compound	system	theory	remark	result
PhSH adsorbed on amorphous SiO2 with 4.1 F per nm²	molecular adsorption, coverage 0.69 nm⁻²	r2SCAN+rVV10	one small patch, and a learned potential made the glass; the surface is metastable, as it has a lower form	net Bader charge on the adsorbate 0.05 e; vacuum level shift on adsorption -0.18 eV
Zn atom adsorbed on Mo(110) at a Zn precoverage of 14.3 nm⁻²	1.12 nm² surface supercell	rev-vdW-DF2	-	net Bader charge on the adsorbate 0.01 e; work function change on adsorption -0.18 eV; highest harmonic wavenumber of the adsorbate 104 cm-1
Ir(cyclo[CH2CHCHCHCHCH])(MeCp) adsorbed on Ir(111)	-	rev-vdW-DF2	-	net Bader charge on the adsorbate -0.19 e; work function change on adsorption (one adsorbate per 1.61 nm²) -1.29 eV; highest harmonic wavenumber of the adsorbate 3024 cm-1
Ru(PF3)4(ads) on N-precovered Ru(0001) with an N areal density of 3.8 × 10^14 cm⁻²	1.59 nm² surface supercell	rev-vdW-DF2	an adsorbed state may be short-lived	net Bader charge on the adsorbate -0.37 e; work function change on adsorption 0.01 eV; highest harmonic wavenumber of the adsorbate 873 cm-1
SiCl2CH3(ads) on CoSi(100) with Co/Si termination	-	rev-vdW-DF2	-	net Bader charge on the adsorbate -0.16 e; work function change on adsorption (one adsorbate per 1.17 nm²) 0.07 eV; highest harmonic wavenumber of the adsorbate 3033 cm-1
Ti(NH)F3(ads) on TiN(100) with N/Ti termination	-	rev-vdW-DF2	-	net Bader charge on the adsorbate -1.14 e; work function change on adsorption (one adsorbate per 1.07 nm²) 0.66 eV; highest harmonic wavenumber of the adsorbate 3425 cm-1
adsorbed HCO on Rh(211)	-	rev-vdW-DF2	-	net Bader charge on the adsorbate -0.57 e; work function change on adsorption (one adsorbate per 1.07 nm²) -0.02 eV; highest harmonic wavenumber of the adsorbate 2341 cm-1
adsorbed HCO on Pt(111)	-	rev-vdW-DF2	-	net Bader charge on the adsorbate 0.02 e; work function change on adsorption (one adsorbate per 1.29 nm²) -0.08 eV; highest harmonic wavenumber of the adsorbate 2801 cm-1
adsorbed CH on Cu(111)	-	rev-vdW-DF2	-	net Bader charge on the adsorbate -0.53 e; work function change on adsorption (one adsorbate per 0.9 nm²) -0.06 eV; highest harmonic wavenumber of the adsorbate 3009 cm-1
Ta(NtBu)(NEt2)3 adsorbed on fluorinated monoclinic HfO2(-111), with 18.3 F per nm²	coverage 0.57 per nm², intact	r2SCAN+rVV10	the surface is metastable, as it has a lower form; a bond of the surface opens	net Bader charge on the adsorbate 0.41 e; vacuum level shift on adsorption -1.77 eV
SiMe3(NMe2) adsorbed on bare C54-TiSi2(001)	molecular adsorption, coverage 0.64 nm⁻²	r2SCAN+rVV10	the thin slab distorts; the surface is metastable, as it has a lower form; a bond of the surface opens	net Bader charge on the adsorbate -0.07 e; work function change on adsorption -0.57 eV
CH2F2 adsorbed on the hydroxylated (0001) surface of α-Al2O3, with 15.3 bridging OH groups per nm²	molecular adsorption, coverage 0.73 nm⁻²	r2SCAN+rVV10	-	net Bader charge on the adsorbate -0.02 e; vacuum level shift on adsorption 0.08 eV